Within B2GP-PLYP-D3(BJ)//ωB97X-D3(BJ), the gas-phase dissociative electron attachment e⁻ + GaMe2(tBu) → GaMe2⁻ + tBu (remark: not checked against measurements) is found to have an Eth (thermochemical, 0 K) of 1.81 eV.
Within transition-state theory on r2SCAN+rVV10, the reaction O-H* + Ru(EtCp)2 → O-Ru(EtCp)* + EtCpH (Ru(EtCp)2 = bis(ethylcyclopentadienyl)ruthenium) at a full inhibitor layer of acetic acid (bound by AcOH + OH* → C2H3O2* + H2O; 6.7 per nm²), less one molecule per cell, on amorphous HfO2 with 6.7 OH/nm² (cell footprint 1.19 nm², gas pressure set to 10 Pa) (remark: not checked against measurements; a surface atom is drawn up, over an unknown barrier; an unconfirmed saddle; one patch of a glass that a learned potential made; with estimated vibrations) is found to have an Arrhenius Ea of the reaction from the adsorbed state at 250 °C of 2.51 eV, a log10 of the prefactor of the reaction from the adsorbed state in s⁻¹ at 250 °C of 12.5, a log10(k/s⁻¹) from the adsorbed state at 250 °C of -11.7 and a log10 of the reaction probability at 250 °C of -24.6.
Within ωB97X-D3(BJ), gaseous SnH3(SiH3)⁺ (doublet, cation of: trihydrido(silyl)tin) is found to have a stockholder (Hirshfeld) charge on Sn of 0.59 e, a Hirshfeld charge on each terminal H atom bonded to the central Sn of -0.01 e, a Hirshfeld (stockholder) charge q on the silyl ligand of 0.45 e, an unpaired spin population on tin from Hirshfeld analysis of 0.38, a Hirshfeld spin population on each terminal H atom bonded to the central Sn of 0.03 and a Hirshfeld spin population on the SiH₃ ligand of 0.54.
the gas-phase dissociative electron attachment e⁻ + LaH2(NH2) → LaH(NH2) + H⁻ was studied in B2GP-PLYP-D3(BJ)//ωB97X-D3(BJ) (remark: not checked against measurements), where its Eth (thermochemical, 0 K) equals 2.31 eV.
Within PBE0-D3(BJ)//ωB97X-D3(BJ), the gas-phase dissociative electron attachment e⁻ + SiMe2(NH2)2 → SiMe(NH2)2 + CH3⁻ (remark: not checked against measurements) is found to have an Eth (thermochemical, 0 K) of 3.87 eV.
Within r2SCAN-D4//ωB97X-D3(BJ), the gas-phase dissociative electron attachment e⁻ + SiF2(NCO) → SiF(NCO)⁻ + F (remark: not checked against measurements) is found to have an Eth (thermochemical, 0 K) of 3.96 eV.
the gas-phase ligand exchange Nb((CH3)3CN)(N(CH3)2)3 + AlH3 → NbH((CH3)3CN)(N(CH3)2)2 + AlH2(N(CH3)2) was studied in ωB97X-D3(BJ), where its length of the newly formed Nb–H bond in the first product equals 1.81 angstrom, its Mayer bond index for the Nb-H bond formed in the first product equals 0.94, its Hirshfeld stockholder charge on the first product's niobium atom equals 0.69 e, its d(Al–N) of the new bond in the second product equals 1.77 angstrom, its Mayer bond order of the new Al-N bond in the second product equals 1.20 and its Hirshfeld charge of the aluminum atom in the second product equals 0.49 e.
The recoil ejection of Cl from the surface of Si0.5Ge0.5(100)-(2×1):H surface (initially one H per dimer atom) with HCl added at a coverage of 0.8 nm⁻² (1.22 nm² slab at 0 K, outermost Cl launched along the outward normal, 1 bond to substrate Si) was studied in r2SCAN, where its pre-kick Cl-Si surface-attachment bond length equals 2.08 angstrom and its atoms-in-molecules (AIM) charge on the kicked Cl before the impulse equals -0.76 e.
an isolated neutral Nb–Os atom pair (lowest-energy spin-unrestricted solution found) was studied in scalar-relativistic r2SCAN, where its ⟨S^2⟩ at 1.4 Å separation equals 0.75, its ⟨S^2⟩ at 1.5 Å separation equals 0.75, its ⟨S^2⟩ at 1.6 Å separation equals 0.76, its ⟨S^2⟩ at 1.8 Å separation equals 0.77 and its ⟨S^2⟩ at 2 Å separation equals 1.23.
Within a collision-limit estimate on CCSD(T)//PBE0-D3(BJ), the gas-phase reaction InMe(OMe)2 → InMe(OMe) + OMe (remark: not checked against measurements) is found to have a log10 of the upper-bound first-order rate constant (s⁻¹) in the high-pressure limit at 200 °C of -15.3, a log10 of the upper-bound first-order rate constant (s⁻¹) in the high-pressure limit at 300 °C of -9.3 and a log10 of the upper-bound first-order rate constant (s⁻¹) in the high-pressure limit at 400 °C of -5.1.
Within RPBE//rev-vdW-DF2, CCCC/NiAl(110) with mixed Al/Ni termination (remark: the same calculation in rev-vdW-DF2 missed its lab check) is found to have a formation energy referenced to gas-phase CH4 and H2 of 9.33 eV.
Within HSE06-D3//r2SCAN+rVV10, octamethylcyclotetrasiloxane adsorbed on α-cristobalite SiO2(101) with 4.9 single silanols per nm² (coverage 0.61 per nm², intact) (remark: the same calculation in r2SCAN+rVV10 missed its lab check) is found to have an adsorption energy, defined as E(adsorbate/surface) − E(surface) − E(free adsorbate) of -1.22 eV.